First-principles data

W4AgRhAl6 in P-3m1 | GGA-PBEsol | enthalpy of formation: -0.13 eV atom⁻¹
Ti2WS2Se4 in P3m1 | r²SCAN+D3(BJ) | density: 5.763 g/cc | mean NN distance: 2.505 Å | unit cell dimension a: 3.354 Å | ⟨d_NN⟩ (Ti site, 6-fold coordination): 2.533 Å
BaSrFe2O6 in P4/mmm | GGA-PBEsol (remark: doubtful) | spin polarization around the Fermi energy: -26.04 %
calcium hafnium tin oxide Ca3HfSnO7 in No. 107 | GW (G₀W₀@HSE06) | calculated band gap: 5.31 eV
KTlCdSnSe4 in No. 23, lattice fixed to that of KTlCdSnTe4 | r²SCAN | mean NN distance: 2.872 Å | ⟨d_NN⟩ (Se site, 2-fold coordination): 2.675 Å
iron aluminum germanide Fe6AlGe in No. 187, spin polarization neglected | HISS | calculated band gap: 0.00 eV
Pt5Ni2 intermetallic in No. 139, +1.5% strain applied along the [110] axis | HISS (remark: doubtful: the cells may be in different spin or electronic states, so their differences needn't come from the stated change) | net magnetic moment μ: 0.59 μ_B/atom
Cd4MgHgSe4Te2 in No. 25, 1.5 GPa | mTASK | calculated minimum direct band gap: 1.594 eV
NbTa2Ge2Si4 in No. 42 | GGA-PBEsol | calculated band gap: 0.00 eV
MoIr2Co intermetallic in No. 63 | vdW-DF3-opt2 | density of states within about 0.2 eV of the Fermi energy: 0.864 states/eV per atom
LaNi4Ag intermetallic in No. 216 | HSE (remark: without LO-TO splitting) | highest phonon wavenumber at q = 0 (without LO–TO splitting): 263 1/cm
Hf2InO in P63/mmc | SevenNet-0 (machine-learned potential) (remark: doubtful: it relaxed to a cell whose proportions differ from the given one's by over 8%) | enthalpy of formation: -1.27 eV atom⁻¹
Li5PTe in No. 123, lattice fixed to that of Li5PSe | GGA-PBEsol | direction-averaged hole mass m_h (harmonic mean): 0.426 m0 | isotropic shear modulus μ (Hill approximation): 37.29 GPa | E_VRH: 91.19 GPa | C11: 122.2 GPa | C12: -0.89 GPa
lanthanum iridium cobalt oxide LaIrCoO6 in No. 149, 8 GPa | LDA+SOC | density of states within about 0.2 eV of the Fermi energy: 0.742 states/eV per atom | largest single-site spin moment (m_max): 0.179 Bohr magnetons | magnitude of the largest atomic orbital magnetic moment: 0.045 Bohr magnetons
Ga4N2AsSb in No. 115 | GGA-PBEsol | k at 589 nm: 0.592 | real part of the complex refractive index at 193 nm: 1.597 | k at 193 nm: 2.259
cobalt gallium germanide Co2Ga2Ge in No. 164 | PET-OMat-S (machine-learned potential) | C44: 71.05 GPa | Poisson's ratio ν_H in the Hill approximation: 0.283 | isotropic aggregate V_P: 5.420 km s⁻¹ | polycrystalline shear wave velocity: 2.982 km s⁻¹ | Debye characteristic temperature from elastic data: 412.9 K
ZnSc4As4S in No. 160 | HSE | calculated minimum direct band gap: 2.038 eV
CrAg7 intermetallic in No. 139 | SevenNet-0 (machine-learned potential) (remark: not the ground state) | enthalpy of formation: 0.12 eV atom⁻¹
layered lithium chromite, -0.8% strain applied along the [0001] axis | GGA-PBEsol (remark: not the ground state) | unit cell dimension a: 2.916 Å | unit-cell parameter c: 14.07 Å | density: 4.373 g/cc | mean NN distance: 2.021 Å | min. Li–1NN distance: 2.120 Å | maximum first-shell bond length around lithium: 2.120 Å [observed: unstrained LiCrO2 (layered, R-3m): a = 2.896, c = 14.34 Å]
Sr2AlNbO6 in Fm-3m, +3.6% uniaxial strain along [111], other dimensions held | HSE | m_e*: 0.91 m0
In7Te in Fm-3m, +1.5% uniaxial strain along [110] | DFT-LDA | calculated band gap: 0.00 eV
barium copper hafnium sulfide Ba2Cu2HfS5 in No. 12 | HSE | V/N: 22.4 A^3/atom
ZnMoN2 in P3m1 | SCAN+rVV10 (remark: doubtful: it includes the strain energy of another functional's geometry) | ΔE vs. P63/mmc order: 466.4 meV/atom
Fe2Pt2CuNi2 intermetallic in No. 12 | PET-OMat-S (machine-learned potential) | V/N: 12.3 A^3/atom